Calculated properties

[DFT (LDA)] In2Zn3Te2 (R-3m): DOS within ~0.2 eV of EF = 0.492 states/eV per atom
[DFT-HSE06] RuWVTa (P4mm), under uniaxial strain of -4.5% in the [110] direction: lowest zone-center optical phonon frequency (negative if imaginary) = 91.60 cm-1